Calculated properties

HfZrO₄ in Cmmm, Be_{Hf}, under the most favourable growth conditions for the dopant, Δμ_Be = -4.85 eV and Δμ_Hf = -9.21 eV relative to the elemental phases
functional: r²SCAN with HSE06 band edges
remark: the host itself is unstable; the chemical potentials are unsure; not checked against measurements
formation energy E_f of the defect with charge +2 for a Fermi level at the top of the valence band: 2.81 eV
formation energy E_f of the defect with charge +1 for a Fermi level at the top of the valence band: 3.82 eV
formation energy E_f of the defect with charge -2 for a Fermi level at the top of the valence band: 6.95 eV
formation energy (EF = Eg/2): 1.65 eV

galena (PbS) in Fm-3m, interstitial Li, in the growth that favours it most, with chemical potentials relative to the elements of -1.6 eV for Li
functional: r²SCAN+rVV10 with HSE06 band edges
remark: a lower state may be missing; not checked against measurements
formation energy E_f of the defect with charge +1 for a Fermi level at the top of the valence band: 0.37 eV
formation energy (EF = Eg/2): 0.77 eV

Ga₃AlP₄ in P4̄3m, Mnᵢ, ordered phase of the alloy, optimal growth conditions for incorporation, Mn chemical potential -0.48 eV relative to its elemental reference
functional: r²SCAN with HSE06 band edges
remark: a lower state may be missing; not checked against measurements
formation energy E_f of the defect with charge +2 for a Fermi level at the top of the valence band: 0.04 eV
formation energy E_f of the defect with charge +1 for a Fermi level at the top of the valence band: 1.23 eV
formation energy E_f of the defect with charge 0 for a Fermi level at the top of the valence band: 2.99 eV
formation energy (EF = Eg/2): 2.33 eV

ZrSiO4 in I41/amd, interstitial W, with the pure elements as reservoirs
functional: HSE06
remark: a lower state may be missing; a hybrid suits this metal reservoir poorly; not checked against measurements
formation energy E_f of the defect with charge +4 for a Fermi level at the top of the valence band: -6.48 eV

rhombohedral Bi2Se3 in R-3m, interstitial Zn, in the growth that favours it most, with chemical potentials relative to the elements of -0.93 eV for Zn
functional: r²SCAN+rVV10 with HSE06 band edges
remark: a lower state may be missing; not checked against measurements
formation energy E_f of the defect with charge +2 for a Fermi level at the top of the valence band: -0.55 eV
formation energy (EF = Eg/2): 0.26 eV

InAlP₂ in P4̄m2, Se_{P}, under the most favourable growth conditions for the dopant, Δμ_Se = -0.83 eV and Δμ_P = -0.22 eV relative to the elemental phases
functional: r²SCAN with HSE06 band edges
remark: not checked against measurements
formation energy E_f of the defect with charge +1 for a Fermi level at the top of the valence band: -0.81 eV
formation energy (EF = Eg/2): 0.32 eV

rhombohedral BaTiO₃, La_{Ba}, under the most favourable growth conditions for the dopant, Δμ_La = -2.68 eV and Δμ_Ba = -1.67 eV relative to the elemental phases
functional: r²SCAN with HSE06 band edges
remark: not checked against measurements
formation energy E_f of the defect with charge +1 for a Fermi level at the top of the valence band: -3.44 eV
formation energy (EF = Eg/2): -1.46 eV

ferroelectric SrBi₂Ta₂O₉, In_{Ta}, under the most favourable growth conditions for the dopant, Δμ_In = -2.98 eV and Δμ_Ta = -8.87 eV relative to the elemental phases
functional: r²SCAN with HSE06 band edges
remark: not checked against measurements
formation energy E_f of the defect with charge -2 for a Fermi level at the top of the valence band: 4.67 eV
formation energy (EF = Eg/2): 0.91 eV